Calculations on the Hf-Ag compound HfAg2 (P4/nmm, No. 129) (at 7.5 gigapascals) with r2SCAN+SOC yield a DOS near E_F (about ±0.2 eV) of 0.327 states/eV per atom. With MS0, we obtain for ordered Ta0.5Nb0.5 (Fd-3m, No. 227) a V/N of 17.6 Å³/atom. Calculations on the Hf-Rh-Pd-Cu compound HfRhPdCu (Pmmm, No. 47) with HSE06 yield a DOS near E_F (about ±0.2 eV) of 0.144 states/eV per atom. With mTASK, we obtain for CdZn2S3 (cadmium zinc sulfide) (R3m, No. 160) a calculated minimum direct band gap of 3.473 eV. Calculations on BaFeTeO6 (P312, No. 149) with SevenNet-l3i5 (machine-learned potential) yield a V/N of 15.6 Å³/atom. With PET-OMat-S (machine-learned potential), we obtain for LiInAs (lithium indium arsenide) (P-3m1, No. 164) a V/N of 23.6 Å³/atom. Calculations on K2Li2TiS4 (potassium lithium titanium sulfide) (C222, No. 21) with PBEsol yield a harmonic average of the effective mass of holes over crystal directions of 1.030 mₑ. Calculations on ordered Mg0.5Hg0.5Se (R-3m, No. 166) with PBEsol yield a lowest zone-center optical phonon frequency (negative if imaginary) of 58.59 cm-1, a ⟨ε_∞⟩ of 7.161 and a directionally averaged long-wavelength refractive index of 2.676. Calculations on YPd2Ge2 (yttrium palladium germanide) (I4/mmm, No. 139) (-0.5% axial strain in the [100] direction) with HSE06 yield a DOS near E_F (about ±0.2 eV) of 0.366 states/eV per atom, an energy relative to the unstrained structure of 0.255 meV/atom and a uniaxial stress (+ tensile, − compressive) of -0.614 GPa. Calculations on FeCoNi2 (P4/mmm) (-1% biaxial strain in the (001) plane) with PBEsol yield a V/N of 10.5 Å³/atom. With LDA, we obtain for HfPtSSe3 (P3m1, No. 156) (at 6 gigapascals) a DOS near E_F (about ±0.2 eV) of 0.183 states/eV per atom. With PBEsol, we obtain for HfZrCo4 (F-43m) a V/N of 13.0 Å³/atom. With HSE06+D3(BJ), we obtain for YBiO2I2 (P4mm, No. 99) a V/N of 22.8 Å³/atom. Calculations on HfTa3P2 (I4mm) with r2SCAN yield a calculated electronic band gap of 0.00 eV. Calculations on ordered Hg0.5Zn0.5Te (I-42d, No. 122) (at 4.5 gigapascals) with r2SCAN yield a calculated electronic band gap of 0.85 eV. With PBEsol, we obtain for RbB3S5 (P1, No. 1) a formation energy from the elements of -0.66 eV per atom.